compound	symmetry	method	result
Zr2Co2SnTe	R3m	r²SCAN+rVV10	rigidity modulus 83 GPa; Young's modulus 208 GPa
Al2Mg	P4/nmm, #129	r²SCAN+rVV10	magnetic moment per atom 0.00 μB per atom